According to PBEsol on HSE06 geometries, a pair made of Ti incorporated on the Hf sublattice and a H interstitial (Ti_{Hf}–H_{i}) in HfO2 in Pca21 (charge -2, spin 1/2, about C1 symmetry, nucleus: Hf with 7 O at 2.05 to 2.22 Å, 3.4 Å from the atom with the most spin) (remark: hardly checked against measurements for such a metal; the electron may be partly the host's own; the isotropic part lacks core polarization) has an isotropic ¹⁷⁷Hf hyperfine coupling a of 7.50 MHz and an axial ¹⁷⁷Hf hyperfine coupling b (A∥ = a + 2b) of -0.12 MHz.
According to DFT (r2SCAN), a Ga atom (bonded to 4 O at 1.82 to 1.87 Å) in a-InGaZnO (In:Ga:Zn = 2:3:1) (quenched structure 6, no defects) (remark: such values missed their lab check; a learned potential made the glass) has a quadrupole coupling C_Q of ⁷¹Ga of 11.9 MHz and a field-gradient asymmetry η of 0.44.
At the BEEF-vdW on rev-vdW-DF2 geometries level, an ordered monolayer of the carboxylic acid C7HF5O2 (R-COOH → RCOO* + ½ H2, R = pentafluorophenyl) on bare Co(0001) (2.72 molecules per nm², 1 per cell) (remark: this kind of calculation missed its lab check; such changes were mostly too negative) shows a change in work function on coating of 0.16 eV.
According to ωB97M-V/C-PCM//B3LYP-D4, Si–F bond cleavage in Si(OH)3-F by OH⁻ in aqueous solution (2 extra explicit H2O, [etchant] = 1 M, associative pathway) (remark: this method missed its lab check; the change with temperature is unreliable) has a log10 of the Eyring rate per bond in s⁻¹ (80 °C, 1 mol/L of etchant) of 6.1.
According to hybrid DFT (HSE06), a pair made of Y incorporated on the La sublattice and Y incorporated on the La sublattice (YLa–YLa) in hexagonal La2O3 in P-3m1 (charge -1, spin 1/2, about C1 symmetry, nucleus: Y with 7 O at 2.22 to 2.95 Å, part of the defect, 5.26 Å from the atom with the most spin) (remark: the defect's images may have set the spin's place; the isotropic part lacks core polarization) has an isotropic ⁸⁹Y hyperfine coupling a of 1.95 MHz and an axial ⁸⁹Y hyperfine coupling b (A∥ = a + 2b) of -0.59 MHz.
According to DFT (r2SCAN), a pair made of O incorporated on the P sublattice and a H interstitial (O_{P}–H_{i}) in GaP (charge +2, Cs symmetry, local vibrational mode: the highest of 4, mainly a stretch of O-H) has an anharmonic fundamental wavenumber (along this mode alone) of 3379 cm-1, an anharmonic first-overtone wavenumber of 6541 cm-1, an anharmonic fundamental wavenumber (with D in place of H) of 2501 cm-1, an anharmonic H/D wavenumber ratio of 1.351 and an anharmonic change of the wavenumber (from the harmonic one) of -5.6 %.
At the r²SCAN+rVV10 level, the etch step *AlF2 + *O + HF(g) + HF(g) → *AlF2-F + *O-H + HF(g) (HF splitting its H-F bond over AlF2 and O, with a second HF as the proton's relay) on fluorinated α-Al2O3(0001) slab with a terminal F density of 5.1 nm⁻² and a bridging F density of 5.1 nm⁻² (in-plane cell area of 1.37 nm²) (remark: not checked against measurements; a barrierless path may exist; a higher saddle may lie on the way; the molecule first splits at other atoms; the product isn't quite the equation's; the saddle covers only a later part of the step; the saddle covers only part of the step) shows a reverse barrier (from an intermediate) of 0.28 eV.
At the binary-encounter-Bethe (BEB) theory on G0W0 levels//ωB97X-D3(BJ) level, gaseous GeMe2I2 (name: diiododimethylgermane) (remark: not checked against measurements) shows an electron energy at the peak of the ionization cross section of 58 eV.
According to PBE0-D3(BJ)//ωB97X-D3(BJ), the ligand redistribution Ta(CH3)3Br2(g) + Al(CH3)3(g) → Ta(CH3)4Br(g) + Al(CH3)2Br(g) (remark: not checked against measurements) has a reaction enthalpy at 298 K of 19.8 kJ/mol.
At the binary-encounter-Bethe (BEB) theory on G0W0 levels//ωB97X-D3(BJ) level, gaseous Nb(NMe2)4 (name: tetrakis(dimethylamido)niobium) (remark: not checked against measurements) shows a peak total electron-impact ionization cross section of 42.5 Å² and an electron energy at the peak of the ionization cross section of 71 eV.
At the optB86b-vdW on r²SCAN geometries level, Pd diffusion by exchange with a vacancy in TiSi2 in Cmcm (on the Si site, paired with a V_Si, axes a < c < b) (remark: not checked against measurements; activation energies built on it missed their lab check) shows a migration barrier (within the (010) plane) of 1.04 eV, a upper bound on the migration barrier (in all three dimensions) of 2.36 eV and a top of the highest hop in which the guest moves (above the lowest guest-vacancy pair) of 1.04 eV.
According to harmonic transition-state theory on rev-vdW-DF2, the splitting of adsorbed CHOH into adsorbed HCO and one hydrogen adatom on the nitrogen-terminated (10-11) plane of epsilon-phase TaN (remark: this method missed its lab check on barriers) has a log10 of the forward rate constant in s⁻¹ (200 °C) of 8.8, a log10 of the forward rate constant in s⁻¹ (300 °C) of 9.5, a log10 of the forward rate constant in s⁻¹ (400 °C) of 9.9 and a log10 of the backward rate constant in s⁻¹ (300 °C, per site at unit coverages) of -8.2.
According to HSE06 ΔSCF on r²SCAN geometries, an O atom (neighbours Ga at 1.93 Å (which has 5 O), In at 2.18 Å (6 O), In at 2.20 Å (6 O), In at 2.23 Å (5 O); 3.97 Å from the defect) at an O vacancy with one H 2.0 Å away (charge -1; as H on metal; the missing O was bonded to 3 In; the metals nearest to the vacant site are In at 1.7 Å, In at 1.7 Å, In at 2.2 Å, Ga at 3.6 Å and Ga at 3.6 Å) in a-InGaZnO (In:Ga:Zn = 3:1:2) (remark: not checked against measurements; a learned potential made the glass; metals trap two of the electrons, and in HSE06 such forms are almost never as stable as charge +1; without the cell's charged background, about 0.2 eV higher per unit of positive charge) has a core-level O 1s binding-energy shift (relative to its element's mean in the defect-free film) of -0.36 eV.
According to rev-vdW-DF2, the band of the bend of NH bonded to Hf and Si (mixed with the motion of the slab's own bonds; one mode per cell) at the reacting site before the step N-Hf(NH2)(NMe2)2* + NH3 → N-Hf(NH2)2(NMe2)* + HNMe2 (earlier: Hf(NMe2)4 binds at N-H and loses NMe2 as HNMe2, then NH3 replaces the grafted group's NMe2 with NH2, releasing HNMe2) on (0001)-oriented β-Si3N4 with 6.0 NH2 and 6.0 NH surface species per nm² (simulation cell of 1.5 nm²) (remark: not checked against measurements) has an infrared intensity (per cell, field normal to the surface) of 130 km/mol.
At the harmonic transition-state theory on RPBE//rev-vdW-DF2 level, the reaction Rh(EtCp)(chd)* → Rh(cyclo[CH2CHCHCHCHCH])(EtCp)* + H* on Rh(211) (chd: 1,3-cyclohexadiene) (remark: an adsorbate's ring lies on the surface, and has nearly left its metal; further bonds break past the saddle) shows a log10 of the forward rate constant in s⁻¹ (200 °C) of 8.0, a log10 of the forward rate constant in s⁻¹ (300 °C) of 8.9 and a log10 of the forward rate constant in s⁻¹ (400 °C) of 9.6.
At the optB88-vdW//rev-vdW-DF2 level, HCHO* on CO-precovered Ir(111), 7.8 CO nm⁻² (A = 1.03 nm²) (remark: the same calculation in rev-vdW-DF2 missed its lab check on clean surfaces; the layer rearranges into a higher form than its reference, and a lower one may exist; an adsorbed state may be short-lived) shows a change in adsorption energy from the clean surface (positive if weaker) of 0.36 eV.
According to harmonic transition-state theory on r²SCAN+rVV10//rev-vdW-DF2, the reaction ScBr3* + Al* → ScBr2* + AlBr* on Al/Sc-terminated Al3Sc(111) precovered with 16.4 Al per nm² (A = 1.16 nm²) (remark: the same calculation in rev-vdW-DF2 missed its lab check on clean surfaces' barriers; the surface itself rearranges; the layer rearranges into a lower form than its reference; an adsorbed state may be short-lived; may be too fast, as any rise to the separated fragments isn't counted) has a log10 of the forward rate constant in s⁻¹ (200 °C, per site at unit coverages) of 5.0, a log10 of the forward rate constant in s⁻¹ (300 °C, per site at unit coverages) of 6.3 and a log10 of the forward rate constant in s⁻¹ (400 °C, per site at unit coverages) of 7.2.
At the DFT (r2SCAN) level, a Ga atom (bonded to 4 O; 3.34 Å from the defect) at interstitial H (charge -1; as H on metal; nearest metals Ga at 1.7 Å, Zn at 1.9 Å, Zn at 2.6 Å, Ga at 3.1 Å and Ga at 3.3 Å) in a-InGaZnO (In:Ga:Zn = 1:4:1) (remark: such values missed their lab check; a learned potential made the glass; usually not the lowest form at this charge) shows a quadrupole coupling C_Q of ⁷¹Ga of 10.5 MHz and a field-gradient asymmetry η of 0.47.
At the ωB97M-V/SMD//B3LYP-D4 level, the aqueous cleavage of the Si-Si bond of Si(OH)3-Si(SiH3)(GeH3)2 (a cluster model of SiGe) by HF (3 further explicit waters, etchant at 1 mol/L, associative path) (remark: this method missed its lab check; the change with temperature is unreliable) shows a Gibbs energy barrier at 80 °C (largest rise from the reactants or any minimum reached first) of 65.2 kJ/mol and a log10 of the Eyring rate per bond in s⁻¹ (80 °C, 1 mol/L of etchant) of 3.2.
At the ωB97X-D3(BJ) level, the transition state for the gas-phase silylation reaction ReCl5 + SiHCl3 → Re(SiCl3)Cl4 + HCl (triplet pathway) shows a H-Cl distance (forming bond) of 1.58 Å and a H-Cl Mayer bond order (forming bond) of 0.40.
At the hybrid DFT (HSE06) level, a pair made of Fe incorporated on the Ga sublattice and Sn incorporated on the Ga sublattice (FeGa–SnGa) in GaN (total magnetic moment 5 μB for q = +1 and 4 μB for q = 0, metastable configuration at q = 0) (remark: such energies were too low in their lab check) shows a vertical emission energy if radiative (electron capture at charge +1) of 0.44 eV, a vertical photoionization energy (electron release from charge 0) of 1.51 eV, a vertical emission energy if radiative (hole capture at charge 0) of 1.70 eV and a vertical photoionization energy (hole release from charge +1) of 2.77 eV.
At the hybrid DFT (HSE06) level, a pair made of C incorporated on the N sublattice and Si incorporated on the B sublattice (CN–SiB) in c-BN (q = +1, S = 1/2, approximately C_3v symmetry) (remark: probably depends on the cell's size) shows a net spin on all the B atoms of 0.03 electrons, a net spin on all the C atoms of 0.26 electrons, a net spin on all the N atoms of 0.65 electrons and a net spin on all the Si atoms of 0.06 electrons.
At the hybrid DFT (HSE06) level, W on Zn's site near the interface of amorphous Al2O3 on amorphous InGaZn4O7 (0.0 Å into the amorphous Al2O3 from interface 1) (remark: one site in one model; shallow levels aren't counted) shows a stable charge with the Fermi level at the VBM of amorphous InGaZn4O7 of 4 e and a stable charge with the Fermi level at the CBM of amorphous InGaZn4O7 of 3 e.
At the r²SCAN+rVV10 level, the band of the O-H stretch of weakly hydrogen-bonded OH bonded to Ga and W (one mode per cell) at the reacting site after the step O-WF5* + H2O → O-WF4(OH)* + HF (earlier: WF6 binds at O-H and loses F as HF) on a-InGaZnO4 terminated by OH at an areal density of 6.9 nm⁻² (simulation cell of 1.2 nm²) (remark: such values missed their lab check in r2SCAN+rVV10; one small patch, and a learned potential made the glass; the product may have lower forms) shows a harmonic wavenumber of 3660 cm-1 and a harmonic wavenumber with D in place of H of 2665 cm-1.